DFT results

Task: estimate the r2SCAN+rVV10 result for the reaction NH2* → NH* + H* (decomposition of an adsorbed fragment; the group's H moves to a surface N atom that is three or more bonds from its site, and its N atom bonds to a surface In atom that is two bonds from its site) at two bonded surface atoms (In-NH2 and N-H) on otherwise clean InN(11-20) (1.40 nm² cell).
Answer: length of the newly formed H-N bond in the product 1.03 Å and length of the newly formed N-In bond in the product 2.22 Å